Hf(NMe2)4 adsorbed on a free monolayer of MoSe2, not dissociated, surface concentration 0.66E14 cm-2
functional: rev-vdW-DF2//r2SCAN+rVV10
remark: not checked against measurements
binding energy to the surface (negative if bound): -0.65 eV

HfI4 on Si(111) whose top Si atoms each carry one H, not dissociated, surface concentration 0.87E14 cm-2
functional: HSE06-D3//r2SCAN+rVV10
remark: not checked against measurements
binding energy to the surface (negative if bound): -0.75 eV